Computed values

ωB97M-V/SMD//B3LYP-D4 run on second transition state in the aqueous cleavage of the Si-P bond of SiH2(OH)-PH2 (a cluster model of phosphorus-doped silicon) by water (helped by NH3), 3 further explicit waters, etchant at 1 mol/L, associative path; at this point: Si-P breaks finished: Wiberg bond order (WBO) of the silicon–phosphorus bond to the leaving group = 0.31, IAO partial charge of the central Si = 1.27 e, intrinsic atomic orbital (IAO) charge of the departing phosphorus = -0.66 e
r2SCAN ΔSCF on r2SCAN+rVV10 geometries run on amine-functionalized monoclinic HfO2(001) bearing 3.8 bridging NH2 and 3.8 bridging OH groups per square nanometer, Mo atom (in ClMoO2; bonded to 2 O and Cl, and to N and O of the surface) of the adsorbed product of the step N-H* + MoO2Cl2 → N-MoO2Cl* + HCl, areal coverage of 0.95 per square nanometer (remark: not checked against measurements; the surface is metastable, as it has a lower form; the product may have lower forms; less sure, as electrons probably drifted into a level that the hole pulls down; less sure for a transition metal in a compound) finished: ΔBE(Mo 3d5/2) vs. Mo bonded to 2 O and 2 Cl in MoO2Cl2(g) = -3.14 eV, final-state (relaxation) contribution to the Mo 3d5/2 binding-energy shift vs Mo bound to 2 O and 2 Cl in gaseous MoO2Cl2 = -1.82 eV
PBEsol ΔSCF on r2SCAN+rVV10 geometries run on amorphous InGaZnO4 with 6.9 OH per nm², C atom (in C12H29N3Ta; bonded to 2 H, N and C; one of 4 alike) of the adsorbed product of the step O-H* + Ta(NtBu)(NEt2)3 → O-Ta(NtBu)(NEt2)2* + HNEt2, coverage 0.86 per nm² (remark: its lab check passed, but had no case like this; one small patch, and a learned potential made the glass; the surface is metastable, as it has a lower form; the product may have lower forms) finished: C 1s BE (vs. E_vac of the adsorbate-free surface, one-point calibration to experiment) = 290.20 eV
HSE06+D3(BJ)//r2SCAN+rVV10 run on a 4-atom Zn cluster on bare InP(110), lowest form found, unreacted with the surface (remark: the same calculation in r2SCAN+rVV10 missed its lab check; the flat form isn't level) finished: cohesive energy per atom of the adsorbed cluster, including its bonding to the surface, vs. free atoms (positive = bound) = 1.02 eV, E_frag (2 + 2 atoms, fragments adsorbed) = 0.19 eV
PBEsol on HSE06 geometries run on α-alumina, W_i, charge +2, spin 1, about S6 symmetry, nucleus: O with 4 Al at 1.89 to 2.17 Å and 1 W at 2.08 Å, 2.08 Å from the atom with the most spin, mean of 6 alike finished: isotropic ¹⁷O HFCC = 1.04 MHz, ¹⁷O anisotropic HFCC A_aniso (A∥ = A_iso + 2A_aniso) = 2.63 MHz, ¹⁷O C_Q = 1.37 MHz, net spin within the atom's Voronoi cell = 0.086 electrons
ωB97M-V/SMD//B3LYP-D4 run on second transition state in the aqueous cleavage of the Ga-O bond of Ga(OH)2(H2O)-OIn(OH)2(H2O) (a cluster model of an oxide of In, Ga, Zn or Sn, such as IGZO or ITO) by oxalic acid, 3 further explicit waters, etchant at 1 mol/L, a path on which the metal first binds the new group; at this point: Ga-O breaks finished: Wiberg bond order (WBO) of the gallium–oxygen bond to the leaving group = 0.10, IAO partial charge of the central Ga = 1.34 e, intrinsic atomic orbital (IAO) charge of the departing oxygen = -0.93 e
PBEsol run on clean (110)-oriented AlAs, band of the umbrella of CH3 bonded to C (3 modes per cell) at the reacting site after the step AsH2C(CH3)3(g) → AsHC(CH3)3* + H* (at two bonded surface atoms (bare Al and bare As)), 1.4 nm² supercell (remark: not checked against measurements; the product may have lower forms) finished: IR intensity per cell with the field normal to the surface = 7.5 km/mol
rev-vdW-DF2 run on adsorbate-free rutile SnO2(110), band of the Sn-O stretch of O bonded to Hf and two Sn (mixed with the skeletal bend at Hf bonded to three Cl and three O; skeletal bend at Sn bonded to six O; one mode per cell) at the reacting site after the step HfCl4 → HfCl3* + Cl*, 1.3 nm² supercell (remark: the product may have lower forms) finished: mean bond length ⟨r⟩ of the stretching bonds = 2.142 Å
r2SCAN with HSE06 band edges run on ordered In0.25Al0.75As (P-43m), Si_i, alloy with an ordered atomic arrangement (remark: a charge may not be stable; a lower state may be missing; a further charge may be stable) finished: minimum stable charge state = -2 e
r2SCAN+rVV10 run on an O vacancy near the interface of amorphous SiO2 on β-Ga2O3(-201), 5.1 Å into the amorphous SiO2 from interface 1, total charge 0, reaction: Si-Si + H2O → Si-OH + H-Si (remark: one path at one site in one model; an end point may not be fully relaxed; not checked against measurements) finished: E_a,fwd = 1.25 eV
r2SCAN run on amorphous mixed oxide of indium, gallium and zinc in the atomic proportions 1:4:1, 13 O atoms (those within 4 Å of the defect) at an O vacancy (charge +2; the missing O was bonded to 2 Ga and 1 Zn; nearest metals Ga at 1.6 Å, Ga at 2.4 Å, Zn at 2.7 Å, Ga at 3.0 Å and Ga at 3.5 Å) (remark: not checked against measurements; a learned potential made the glass; includes a lasting rearrangement of the glass; without the cell's charged background, about 0.2 eV higher per unit of positive charge) finished: initial-state ⟨E_B(defect) − E_B(no defect)⟩ for the O 1s level of the same atoms = 0.41 eV
r2SCAN run on hydrogen interstitial defect in amorphous Ga-Sn-Zn oxide of metal composition Ga:Sn:Zn = 1:2:4, H in a hydroxyl, charge state q = -1, hydroxyl O attached to Zn at 1.99 Å and to Sn at 2.05 Å, next O 1.71 Å from this H (remark: a learned potential made the glass; this method's wavenumbers just missed their lab check) finished: harmonic ν(O-H) = 3383 1/cm, O–H distance = 0.980 Å, QTAIM charge of H = 0.62 e
rev-vdW-DF2 run on AlI surface species on a NiAl(100) slab with aluminum termination finished: minimum Al-Al bond length between adsorbate and surface = 2.67 Å, intra-adsorbate Al–I bond length = 2.52 Å
PBEsol run on substitution of Si by C at the coincidence interface formed by the Si-terminated (111) surface of NiSi2 and the Ta-terminated (0001) surface of WC-type TaN, 1 solute per 0.88 nm², 7:12 surface unit cell match, twist angle 10.9°, TaN strain -1% and -1% (remark: not checked against measurements; an idealized interface, with no sites tried inside the TaN) finished: segregation energy from its most stable form, off the lattice sites beside an empty Si site, in bulk NiSi2 (negative if bound) (most stable site) = -2.35 eV
r2SCAN+rVV10 on rescaled r2SCAN geometries run on Ni2Al3 (P-3m1), B_i, another low-energy configuration, substitutional B on the Ni sublattice with the ejected Ni left off-lattice, B with 8 Al and 3 Ni neighbors and 0.23 Å from the closest Ni site of the perfect crystal (remark: not checked against measurements; the lowest interstitial has a host atom off its site, which may take a high barrier to reach) finished: relative energy E_rel with respect to the site most favoured by r2SCAN (B with 8 Al and 3 Ni neighbours, host Ni pushed off its lattice site, no zero-point correction) = 0.07 eV
ωB97M-V/SMD//B3LYP-D4 run on aqueous-phase oxidation of Ge(SiH3)2(OH)-SiH3 at its Ge-Si bond by a peracetic acid/HF mixture (SiGe cluster model), one-step oxidation by 1 molar preassociated etchant with 3 added explicit waters (remark: this method missed its lab check; ωB97M-V's barriers for Ge and SiGe are far above those from measured etch rates) finished: Δ‡G at 25 °C (greatest increase from the reactants or any preceding local minimum, counting those off the path) = 76.3 kJ mol⁻¹, log10(k_Eyring/s⁻¹) per bond at 25 °C with 1 mol/L pre-associated etchant = -0.6
PBEsol ΔSCF on r2SCAN+rVV10 geometries run on bare W(110) surface, C atom (bonded to 3 H and Al) of intact adsorbed AlMe2(OiPr), areal coverage of 0.88 per square nanometer (remark: not checked against measurements; at best metastable, as a reacted form is lower) finished: C 1s core-level shift vs. C bonded to 3 H and Al in gaseous AlMe2(OiPr) (adsorbate-free surface work function added) = -1.25 eV
ωB97M-V/SMD//B3LYP-D4 run on first intermediate in the aqueous cleavage of the Si-Si bond of SiF3-SiH2CH3 (a cluster model of carbon-doped silicon) by OH⁻, 3 further explicit waters, etchant at 1 mol/L, associative path; at this point: adduct finished: Si-Si Wiberg bond order (bond to the leaving group) = 0.88, IAO partial charge of the central Si = 1.63 e, intrinsic atomic orbital (IAO) charge of the departing silicon = 0.50 e, WBI(Si–O, new bond) = 0.68
r2SCAN run on Ta2AlC (P63/mmc), Mg on Ta's site finished: atomic magnetic moment of magnesium = 0 Bohr magnetons, V_rel = 1.8 Å3, shortest magnesium-carbon distance = 2.23 Å, shortest magnesium-aluminum distance = 2.83 Å
ωB97X-D3(BJ) run on the transition state of the gas-phase ligand exchange Pt(CH3)2(cod) + SiH3N(CH3)2 → Pt(N(CH3)2)(CH3)(cod) + SiH3CH3, singlet path; cod: 1,5-cyclooctadiene finished: imaginary frequency magnitude = 142 1/cm, Σq_Hirshfeld (atoms of reactant 1) = 0.22 e
ωB97M(2) with measured sublimation enthalpies and rev-vdW-DF2's formation energy of the solid run on reaction Cu(hfac)(cod)(g) + 2 Al(C2H5)3(g) → CuAl(s) + Al(C2H5)2(hfac)(g) + cod(g) + 2 C2H4(g) + 2 C2H6(g), cod: 1,5-cyclooctadiene, hfac: hexafluoroacetylacetonate (remark: the same calculation in ωB97M-V missed its lab check) finished: enthalpy of reaction at 298 K = -1.76 eV
binary-encounter-Bethe (BEB) theory on G0W0 levels//ωB97X-D3(BJ) run on gaseous Mo(CO)3(PMe3), name: tricarbonyl(trimethylphosphine)molybdenum (remark: not checked against measurements) finished: Maxwellian-averaged ionization rate coefficient at an electron temperature of 2 eV = 1.9e-15 m³/s, Maxwellian-averaged ionization rate coefficient at an electron temperature of 3 eV = 1e-14 m³/s, Maxwellian-averaged ionization rate coefficient at an electron temperature of 5 eV = 5e-14 m³/s, Maxwellian-averaged ionization rate coefficient at an electron temperature of 10 eV = 2.2e-13 m³/s
RPBE//r2SCAN+rVV10 run on initially bare α-MoO3(010), after replacing 5.4 O per nm² by S, reaction O(surface) + H2S(g) → S(surface) + H2O(g), 1.29 nm² cell (remark: not checked against measurements; the slab may be too thin) finished: avg. reaction energy, zero to current coverage = 0.08 eV, average reaction energy from 3.1 per nm² to this coverage = 0.10 eV
r2SCAN ΔSCF on r2SCAN+rVV10 geometries run on clean MgO(100), surface Mg atom (bonded to 5 O, and to N of the adsorbate; 0.1 Å above the adsorbate-free surface's top heavy atom; one of 3 alike) beside intact adsorbed Hf(NEtMe)4, areal coverage of 0.71 per square nanometer (remark: its lab check passed, but had no case like this) finished: ΔE_B(Mg 2p3/2) relative to the substrate line = 0.46 eV, Mg 2p3/2 initial-state shift vs. the substrate line = 0.44 eV, final-state contribution to the Mg 2p3/2 core-level shift relative to the substrate peak = 0.02 eV